r2SCAN run on Ca₃MgRh (C2/m) (remark: metallic, and in good metals electrons carry most of the heat) finished: K/G = 2.12, vl = 4.18 km/s, S-wave velocity VS = 2.25 km/s, mean sound speed = 2.51 km/s, θ_Debye = 244 K, minimum lattice thermal conductivity = 0.51 W/m-K
r2SCAN run on V₂CrPtN (P4/mmm) finished: modulus of the chromium nuclear quadrupole coupling e²Qq/h = 14.4 MHz, highest ν_NQR(Cr) = 7.22 MHz, Vzz(N) = 1.65 ×10²¹ V/m², N quadrupolar asymmetry parameter ηQ = 0.00, modulus of the nitrogen nuclear quadrupole coupling e²Qq/h = 0.816 MHz, highest ν_NQR(N) = 0.612 MHz
r²SCAN shifted to the HSE06 gap with spin–orbit coupling run on BaBiSe₂F (P4/nmm) finished: refractive index for 589 nm light polarised normal to the c axis = 2.92, refractive index nc at 589 nm = 2.84
r2SCAN run on Sc6Pd2Si (P-62m) finished: ωp = 1.30 eV, r.m.s. Fermi speed = 1.85 ×10⁵ m/s, ρ0λ product = 56.0 ×10⁻¹⁶ Ω m², min. plasma freq. = 1.21 eV, ħω_p (max) = 1.47 eV, ρλ product along the best axis = 44.6 ×10⁻¹⁶ Ω m²
r2SCAN run on Ni₂IrGa (P4/mmm) finished: width of the hyperbolic region = 0.00 eV, ⟨ε2^inter⟩ (800–2500 nm) = 46
r2SCAN run on La₁₂MgSi₅ (Immm) finished: avg. Bader vol. (La) = 30.8 Å3, avg. Bader vol. (Mg) = 39.7 Å3, avg. Bader vol. (Si) = 30.4 Å3
r²SCAN+rVV10 run on Rb₃Na₃CdI₈ (R3̄m) finished: n(Rb 4p) per atom summed over filled states = 6.0, band center ε_4p − E_VBM of occupied Rb states = -9.68 eV, n(Cd 4d) per atom summed over filled states = 10, band center ε_4d − E_VBM of occupied Cd states = -7.31 eV, n(I 5p) per atom summed over filled states = 5.7, band center ε_5p − E_VBM of occupied I states = -0.82 eV
r²SCAN+U run on A-site-ordered perovskite NdCu₃Fe₄O₁₂ finished: K/G = 2.01, vl = 7.53 km/s, S-wave velocity VS = 4.12 km/s, mean sound speed = 4.59 km/s, θ_Debye = 632 K, minimum lattice thermal conductivity = 1.9 W/m-K
r²SCAN+rVV10 run on Cs₂SrSnCl₆ (Fm3̄m) finished: energy above hull (E_hull) = 49 meV per atom, cohesive energy = 3.65 eV/atom, theoretical density = 3.25 g cm⁻³, DFT+SOC formation energy = -2.166 eV/atom
r²SCAN shifted to the HSE06 gap run on LiAcPuO₆ (P312) finished: computed excess of the optical onset over the energy gap = 0.06 eV, optical absorption edge at 10 μm⁻¹ (direct transitions only) = 3.33 eV, direct absorption coefficient at 589 nm = 0.00 per μm, ideal PCE at 0.5 μm absorber thickness (direct transitions only) = 17.7 %
HSE06 run on Ca₂LuRuO₆ (C2/m) finished: computed electronic band gap = 2.38 eV
r2SCAN run on Sr₂Pt₃AuGa₄ (P4̄m2) finished: optical reflectivity R at 450 nm = 61 %, optical reflectivity R at 550 nm = 65 %, optical reflectivity R at 633 nm = 66 %, optical reflectivity R at 650 nm = 65 %
r2SCAN run on V5Si3 (I4/mcm) finished: Si–Si nearest-neighbor distance = 2.31 Å, minimum V–Si interatomic distance = 2.41 Å
r²SCAN+rVV10 run on KCuThSeS₂ (Cmcm) finished: minimum Cu–S interatomic distance = 2.31 Å, minimum Cu–Se interatomic distance = 2.52 Å, minimum Th–S interatomic distance = 2.78 Å, minimum K–Se interatomic distance = 3.25 Å
r2SCAN run on Pu₅Pt₃ (P6₃/mcm) finished: minimum Pu–Pt interatomic distance = 2.89 Å, Pu–Pu nearest-neighbor distance = 3.01 Å
r²SCAN+U+rVV10 run on RbCaVBr₆ (P312) finished: basal-plane hole effective mass = 6.9 m₀, hole mass parallel to the c-axis = 7.4 m₀
r2SCAN run on HfTa₅C₅ (C2/m) finished: mean Bader effective charge QB of Hf = 2.03 e, mean Bader effective charge QB of Ta = 1.63 e, mean Bader effective charge QB of C = -2.03 e
r2SCAN run on Ti₂W₃ (R3̄m) finished: magnetic moment = 0.10 μB/atom
r2SCAN run on ZnSeO4 (I-4) finished: n(Zn 3d) per atom summed over filled states = 9.9, band center ε_3d − E_VBM of occupied Zn states = -3.61 eV, n(Se 4p) per atom summed over filled states = 1.4, band center ε_4p − E_VBM of occupied Se states = -5.33 eV, n(O 2p) per atom summed over filled states = 5.0, band center ε_2p − E_VBM of occupied O states = -2.25 eV
r²SCAN+U run on Na₄Cu₃FeO₈ (R3̄m) finished: basal-plane hole effective mass = 2.3 m₀
r2SCAN run on La2PtZn5 (Cmcm) finished: Zn–Zn nearest-neighbor distance = 2.49 Å, minimum Pt–Zn interatomic distance = 2.57 Å, minimum La–Zn interatomic distance = 3.10 Å
r2SCAN run on FeGe (Pnma) finished: elastic constant C44 = 104 GPa, elastic constant C55 = 58.8 GPa, elastic constant C66 = 127 GPa
r2SCAN run on Y₄PS₃ (I4/mmm) finished: minimum Y–P interatomic distance = 2.72 Å, minimum Y–S interatomic distance = 2.78 Å
HSE06 run on Cs₂AcBiSe₄ (P2/m) finished: computed smallest direct gap = 2.55 eV, computed SOC-corrected band gap = 1.78 eV, computed direct gap Eg,dir with spin-orbit coupling included = 2.04 eV
r2SCAN run on Rh₂Cu₂Zn₃ (R3̄m) finished: bare intraband plasma frequency ħω_p = 5.27 eV, unscreened plasma energy (minimum over polarisation directions) = 4.36 eV, lowest plasmon energy ħω_pl = 13.53 eV, Q_LSP (−ε′/ε″) at 633 nm = 0.27, αs (opaque sample) = 36 %, visible light transmission (VLT) through a 10 nm film = 28 %
r2SCAN run on Ti₅Ir₄Cu (P4/mmm) finished: ωp = 4.59 eV, r.m.s. Fermi speed = 3.45 ×10⁵ m/s, ρ0λ product = 8.63 ×10⁻¹⁶ Ω m², min. plasma freq. = 2.06 eV, ħω_p (max) = 5.43 eV, ρλ product along the best axis = 6.25 ×10⁻¹⁶ Ω m²
r²SCAN+rVV10 run on Ca₉Bi₃N₂ (P3̄m1) finished: bare intraband plasma frequency ħω_p = 2.13 eV, unscreened plasma energy (minimum over polarisation directions) = 1.94 eV, lowest plasmon energy ħω_pl = 12.17 eV, αs (opaque sample) = 68 %, visible light transmission (VLT) through a 10 nm film = 70 %, width of the hyperbolic region = 0.00 eV
r2SCAN run on Sr₂Al₃Sn (R3̄m) finished: modulus of the aluminum nuclear quadrupole coupling e²Qq/h = 5.93 MHz, highest ν_NQR(Al) = 1.61 MHz, Vzz(Sn) = 15.3 ×10²¹ V/m², Sn quadrupolar asymmetry parameter ηQ = 0.00
r²SCAN+rVV10 run on GaBi (Fmmm) finished: modulus of the bismuth nuclear quadrupole coupling e²Qq/h = 98.8 MHz, highest ν_NQR(Bi) = 16.4 MHz
r²SCAN+U run on Sr₂La₂CuMnO₈ (C2/m) finished: minimum Mn–O interatomic distance = 1.85 Å, minimum Cu–O interatomic distance = 1.89 Å, minimum La–O interatomic distance = 2.29 Å, minimum Sr–O interatomic distance = 2.59 Å
r2SCAN run on Co₃Pd₅ (Cmmm) finished: mean Bader effective charge QB of Co = 0.46 e, mean Bader effective charge QB of Pd = -0.28 e
r2SCAN run on RuAuAl2 (P4/mmm) finished: bare intraband plasma frequency ħω_p = 5.66 eV, unscreened plasma energy (minimum over polarisation directions) = 4.08 eV, lowest plasmon energy ħω_pl = 20.18 eV, Q_LSP (−ε′/ε″) at 633 nm = 0.33, αs (opaque sample) = 43 %, visible light transmission (VLT) through a 10 nm film = 39 %